First-principles data

Calculations on ordered Cd₀.₅Hg₀.₅Te in P6̄m2, no. 187 (initial space group Amm2) with PBE+D3(BJ) yield a mean Fermi speed of 3.540 10⁵ m/s and a ΔE relative to P6̄m2 of -0.96 meV atom⁻¹. Calculations on Zn in R3̄m, no. 166 with DFT-PBE (remark: doubtful) yield a mean Fermi speed of 13.97 10⁵ m/s. Calculations on B2 TiFe with LDA (VWN) yield a mean Fermi speed of 3.889 10⁵ m/s. With DFT-PBEsol, we obtain for AgAuCuSn in P3m1, no. 156 (remark: doubtful) a mean Fermi speed of 9.539 10⁵ m/s. With MS2, we obtain for hcp Ta (remark: doubtful) a mean Fermi speed of 4.704 10⁵ m/s. Calculations on CuIn in Pm-3m with DFT-PBE (remark: doubtful) yield a mean Fermi speed of 11.63 10⁵ m/s. Calculations on B2 MgGd in Pm-3m with DFT-PBE yield a mean Fermi speed of 2.858 10⁵ m/s and a highest spin moment of any atom of 7.152 Bohr magnetons. Calculations on CaCuOS in Pmmm, no. 47 with SCAN yield a mean Fermi speed of 6.638 10⁵ m/s.